r²SCAN+rVV10 gives the reaction Si-H + H2 → Si-H + H2 of one molecule with one Si-H bond in hydrogenated amorphous silicon carbonitride (SiCN:H) with 39% H (modelled as Si36N22C28H54) (at one 1.48 Å bond picked as typical, with the attacked Si bonded to 1 H, 1 N and 2 C, and the leaving H to 1 Si, in the product) (remark: the glass is a bond-switching model) a Si–H distance (attacked atom to the molecule's attacking atom) of 1.48 angstrom.